DFT results

According to transition-state theory on HSE06-D3(BJ)//r2SCAN+rVV10 with a ωB97M-V cluster correction, the etch step H2O2(g) → H2O (near the surface, with no covalent bond to it) + O (on the site's own Si and its neighbour Si), with the surface's Si-Si parted (the first reaction of H2O2 near the Si-O back bond of (*O)(*Si)(*SiH)SiH; O inserted in one of its back bonds) on H-Si(100) surface (2×1, 1 H on each dimer atom) (1.18 nm² surface cell) (remark: r2SCAN+rVV10 missed its lab check on barriers; another bond may react more easily) has a log10 of the reaction rate per free site in s⁻¹ from the gas phase at 1 Torr and 25 °C of -11.9, a log10 of the reaction rate per free site in s⁻¹ from the gas phase at 1 Torr and 250 °C of -5.8, a log10 of the reaction rate per free site in s⁻¹ from the gas phase at 1 Torr and 600 °C of -2.3, a log base 10 of the per-second reaction rate constant of the adsorbed species at 25 °C of -6.5, a log base 10 of the per-second reaction rate constant of the adsorbed species at 250 °C of 1.6 and a log base 10 of the per-second reaction rate constant of the adsorbed species at 600 °C of 6.0.